First-principles data

Formula & Space group & System & Method & Remark & Result \\
\hline
bare Pt(111) surface & - & one impact of a neutral 6.8 eV Xe atom, incident at 30° from the normal, on a line that passes 1.24 Å from Pt at the top and 1.32 Å from Pt at the top, slab at 0 K & r2SCAN molecular dynamics & not checked against measurements; one trajectory, not a mean & number of target bonds broken and not re-formed 0.00 \\
gas-phase reaction CoHF → Co + HF & - & - & ωB97M-V//PBE0-D3(BJ) & not checked against measurements & single-step enthalpy barrier at 298 K 235.4 kJ/mol; Gibbs free energy of activation at 298 K and 1 bar (one step) 230 kJ/mol; Gibbs free energy of activation at 500 K and 1 bar (one step) 228 kJ/mol; Gibbs free energy of activation at 700 K and 1 bar (one step) 226 kJ/mol \\
gaseous GaMe2Et⁻ & - & doublet, anion of: ethyldimethylgallium & ωB97X-D3(BJ) & the ion is at best metastable & centre-to-ligand Ga–C distance 2.043 Å; C–Ga–C interatomic angle 110 ° \\
Cu & Fm-3m & substitutional-interstitial Cl-H pair (Cl on the Cu site), 108-site supercell & r2SCAN meta-GGA & not checked against measurements; only an order of magnitude, with no vibrational entropy & log10 of the equilibrium association constant K = [XY]/([X][Y]) in dilute solution at 100 °C (pair and free-solute concentrations per host atom) 2.2; log10 of the equilibrium association constant K = [XY]/([X][Y]) in dilute solution at 400 °C (pair and free-solute concentrations per host atom) 1.7 \\
W at the Σ11 (332)[1-10] symmetric tilt grain boundary in bcc Mo & - & substituting for Mo, 1.07 solute atoms per nm² & PBEsol + Landauer transport & the same calculation in r2SCAN missed its lab check on pure metals' clean boundaries; the solute hardly binds there; the solute's site lies off the boundary plane; may not be converged & RA_doped − RA_clean 0.007 fΩ m²; areal resistance 0.892 fΩ m²; average electron reflection coefficient 52.7 %; Landauer conductance divided by cross-sectional area 0.5903 ×10¹⁵ S/m² \\
bare Ru(0001) surface & - & full inhibitor layer of trimethoxy(propyl)silane (bound by Si(nPr)(OMe)3 → SiC6H15O3* + ½ H2), 1.57 nm² cell, 1.9 molecules per nm² & r2SCAN+rVV10 & - & average length of the C–Ru bonds anchoring the molecules to the surface 2.18 Å; average length of the O–Ru bonds anchoring the molecules to the surface 2.29 Å; Bader charge of the largest adsorbed moiety of a molecule, averaged over the molecules -0.44 e; Δμ_z of the cell relative to the uninhibited surface, with z along the outward normal and positive meaning positive end outward 2.01 e Å \\
MgCl2(10-14) & - & ligand transfer Cl* + Hhfac → hfac* + HCl, which hands hfac to a top Mg atom (originally bonded to 5 Cl), 1.56 nm² cell & r2SCAN+rVV10 & - & d(O–Mg) of the new bond in the product 2.24 Å \\
amorphous In-Ga-Zn oxide (In:Ga:Zn = 2:1:2) & - & O atom (bonded to 1 In and 2 Zn; 3.52 Å from the defect) at an O vacancy holding one H (charge +1; as H on metal; the missing O was bonded to 1 In, 1 Ga and 1 Zn; nearest metals Ga at 1.6 Å, Zn at 2.0 Å, In at 2.4 Å, Zn at 3.5 Å and Zn at 3.7 Å) & LAK on r2SCAN geometries & such values missed their lab check; a learned potential made the glass & ¹⁷O quadrupole coupling C_Q (eQV_zz/h) 3.42 MHz \\
Al3Ti & I4/mmm & Ti-on-Al antisite defect, site of multiplicity 4 and symmetry -4m2, D022 structure & RPBE + dilute-defect thermodynamics with r2SCAN vibrations & not checked against measurements & lg c_d at thermal equilibrium, 400 °C, stoichiometric material, c_d per lattice site -11.7; log10 c_eq (per lattice site) at 400 °C, Al-rich by 0.2 at.% -18.0; log10 c_eq (per lattice site) at 400 °C, Ti-rich by 0.2 at.% -5.5 \\
InGaZnO4 in the amorphous state & - & O atom (of a hydroxyl; neighbours Zn at 2.00 Å (which has 4 O), In at 2.17 Å (3 O); H at 0.976 Å; 0.98 Å from the defect) at interstitial H (charge -1; as a hydroxyl; nearest metals In at 2.6 Å, Zn at 2.6 Å, Ga at 2.7 Å, Ga at 2.8 Å and In at 3.0 Å) & r2SCAN meta-GGA & such values missed their lab check; a learned potential made the glass; metals trap two of the electrons, and in HSE06 such forms are almost never as stable as charge +1; includes a lasting rearrangement of the glass & ¹⁷O quadrupole coupling C_Q (eQV_zz/h) 6.69 MHz; EFG asymmetry parameter η 0.70 \\
SiF2CH3 on Ni-terminated δ-Ni2Si(100), indexed with b < a < c & - & - & r2SCAN+rVV10//rev-vdW-DF2 & the same calculation in rev-vdW-DF2 missed its lab check & formation energy relative to CH4(g), SiH4(g), HF(g) and H2(g) -3.70 eV \\
charge-compensated Al-doped tetragonal Hf0.5Zr0.5O2 (P42/nmc) with Al on 6.25% of cation sites and vacancies on 1.56% of O sites & - & clamped to the polar phase's (111) plane at +2% biaxial strain, in its own lowest orientation, one quasi-random Hf15Zr15Al2O63 cell & r2SCAN+rVV10 & the tetragonal cell is distorted, and is tetragonal only on average & O effective coordination number 3.1; mean bond length around O 2.104 Å \\
zincblende AsGa & F-43m & Ga-on-As antisite defect, charge +1, spin 3/2, about Td symmetry, nucleus: Ga with 4 As at 2.45 to 2.46 Å, 4.72 Å from the atom with the most spin, mean of 12 alike & r2SCAN on HSE06 geometries & the ground state is unsure; the isotropic part lacks core polarization; in a test radical the isotropic part was over 25% off the all-electron value & isotropic hyperfine parameter a(⁶⁹Ga) -3.57 MHz; axial hyperfine coupling constant b of ⁶⁹Ga (with A∥ = a + 2b) -0.20 MHz \\
otherwise H-covered Si(001)-(2×1) with SB steps (rebonded) & - & reaction Si2H6(g) → Si2H5* + H* (dissociative adsorption) at the two atoms of the upper terrace's last dimer (bare Si and bare Si), 4.73 nm² cell & transition-state theory on HSE06-D3(BJ)//r2SCAN+rVV10 with a ωB97M-V cluster correction & r2SCAN+rVV10 missed its lab check on barriers; a bare dimer is flat rather than buckled in some state & log10 r (r in s⁻¹ per free site), from the gas phase at 1 Torr and 400 °C 3.0; log10 r (r in s⁻¹ per free site), from the gas phase at 1 Torr and 600 °C 2.7; log10 r (r in s⁻¹ per free site), from the gas phase at 1 Torr and 800 °C 2.5; log10 r (r in s⁻¹ per free site), from the gas phase at 1 Torr and 1000 °C 2.5 \\
beta-CSi & - & W substituting for C & r2SCAN with HSE06 band edges & a charge may not be stable; a further charge may be stable & most positive stable charge state 4 e \\
AlB2-type B2Sc & P6/mmm & - & PBEsol + Boltzmann transport & the same calculation in r2SCAN missed its lab check & phonon-limited electrical resistivity along a at 295 K 7.06 μΩ cm; electron-phonon resistivity at 295 K along [001] 8.19 μΩ cm; direction-averaged phonon-limited resistivity at 295 K 7.40 μΩ cm \\